PET-MAD-S 1.6 (machine-learned potential) run on As2 Ge2 Nb1 Ti1 (space group P4mm) finished: volume per atom = 16.9 Å3/atom
DFT (r2SCAN) run on Ir3Ga2B (space group Pmm2) finished: electronic density of states near the Fermi level (within about 0.2 eV) = 0.250 states/eV per atom, orientationally averaged unscreened plasma frequency = 5.325 eV, orientationally averaged ρλ figure of merit = 13.81 10⁻¹⁶ Ω m²